Simulation summary

Crystal, Symmetry, Method, Result, experimental value
ZrAsH, "P-6m2, no. 187", r2SCAN meta-GGA, calculated density 6.65 g/cm^3; ΔE vs. competing phases -182 meV per atom; cohesive energy Ec 4.70 eV per atom, -
Ge2Te3, "P-31m, no. 162", r2SCAN meta-GGA, calculated density 5.69 g/cm^3; ΔE vs. competing phases 25 meV per atom; cohesive energy Ec 2.95 eV per atom; N(EF) 0.42 per eV per atom, -
CdSb2, "P-3m1, no. 164", r2SCAN+D4, calculated density 7.10 g/cm^3; ΔE vs. competing phases 115 meV per atom; N(EF) 0.41 per eV per atom, -
ordered Hf1.5Zr0.5C, "R-3m, no. 166", r2SCAN meta-GGA, calculated density 10.88 g/cm^3; ΔE vs. competing phases 45 meV per atom; cohesive energy Ec 7.44 eV per atom; N(EF) 0.56 per eV per atom, -
NaMn2Cl6, "C2/m, no. 12", r2SCAN meta-GGA, calculated density 2.70 g/cm^3; ΔE vs. competing phases 2 meV per atom; cohesive energy Ec 3.31 eV per atom, -
GdNiAl2, "Cmcm, no. 63", r2SCAN meta-GGA, calculated density 6.22 g/cm^3; ΔE vs. competing phases -24 meV per atom; cohesive energy Ec 4.60 eV per atom; N(EF) 0.45 per eV per atom, -
AgReF6, "P4_2/mcm, no. 132", r2SCAN meta-GGA, calculated density 5.86 g/cm^3; ΔE vs. competing phases -21 meV per atom; cohesive energy Ec 4.05 eV per atom, -
LaMoO3, "Pnma, no. 62", r2SCAN+U, calculated density 6.98 g/cm^3; ΔE vs. competing phases -72 meV per atom, -
Ti3NbC4, R-3m, r2SCAN meta-GGA, calculated density 5.66 g/cm^3; ΔE vs. competing phases 13 meV per atom; cohesive energy Ec 7.28 eV per atom; N(EF) 0.24 per eV per atom, -
Y4MgS7, "Cm, no. 8", r2SCAN+rVV10, calculated density 3.82 g/cm^3; ΔE vs. competing phases 18 meV per atom; cohesive energy Ec 5.68 eV per atom, -
ZnRuO4, P2/c, r2SCAN meta-GGA, calculated density 6.00 g/cm^3; ΔE vs. competing phases 43 meV per atom; cohesive energy Ec 4.29 eV per atom, -
Sc3AsTe2, R-3m, r2SCAN+rVV10, calculated density 5.49 g/cm^3; ΔE vs. competing phases 6 meV per atom; cohesive energy Ec 4.95 eV per atom; N(EF) 0.70 per eV per atom, -
ordered GeSe0.875S0.125, "P-1, no. 2", r2SCAN+rVV10, calculated density 5.18 g/cm^3; ΔE vs. competing phases 30 meV per atom; cohesive energy Ec 3.62 eV per atom, -
defect chalcopyrite CdGa2Se4, -, r2SCAN+rVV10, calculated density 5.28 g/cm^3; ΔE vs. competing phases -18 meV per atom; cohesive energy Ec 3.33 eV per atom, density = 5.32 g/cm³ (defect chalcopyrite)
LiTaO2, "P6_3/mmc, no. 194", r2SCAN meta-GGA, calculated density 9.63 g/cm^3; ΔE vs. competing phases -28 meV per atom; cohesive energy Ec 6.39 eV per atom, -
CrMnSb2, "P-3m1, no. 164", r2SCAN meta-GGA, calculated density 6.71 g/cm^3; ΔE vs. competing phases 5 meV per atom; cohesive energy Ec 3.14 eV per atom; N(EF) 0.36 per eV per atom, -
BaNiF4, Cmc21, r2SCAN+U, calculated density 5.16 g/cm^3; ΔE vs. competing phases 2 meV per atom, -
CuIn5S8, "C2, no. 5", r2SCAN+rVV10, calculated density 4.37 g/cm^3; ΔE vs. competing phases 55 meV per atom; cohesive energy Ec 3.69 eV per atom, "Cu0.5In2.5S4 (alloy, spinel, Fd-3m): density = 4.85 g/cm³ (X-ray density)"
CuGa3As2Te2, P-4m2, r2SCAN meta-GGA, calculated density 5.64 g/cm^3; ΔE vs. competing phases 16 meV per atom; cohesive energy Ec 3.22 eV per atom, -
Ti6Rh7Al16, "Fm-3m, no. 225", r2SCAN meta-GGA, calculated density 5.47 g/cm^3; ΔE vs. competing phases 19 meV per atom; cohesive energy Ec 5.07 eV per atom; N(EF) 0.54 per eV per atom, -
Ba2PtZn, "R3m, no. 160", optB86b-vdW, calculated density 6.18 g/cm^3; ΔE vs. competing phases -11 meV per atom; N(EF) 0.58 per eV per atom, -
Cd2Sn2AsP3, "C2, no. 5", r2SCAN+rVV10, calculated density 5.06 g/cm^3; ΔE vs. competing phases 2 meV per atom; cohesive energy Ec 3.08 eV per atom, -
Ta3Se, "P4/nmm, no. 129", r2SCAN+rVV10, calculated density 13.78 g/cm^3; ΔE vs. competing phases -6 meV per atom; cohesive energy Ec 7.27 eV per atom; N(EF) 0.60 per eV per atom, -
MgAl2S4, "Cccm, no. 66", r2SCAN meta-GGA, calculated density 2.42 g/cm^3; ΔE vs. competing phases 161 meV per atom; cohesive energy Ec 4.20 eV per atom, -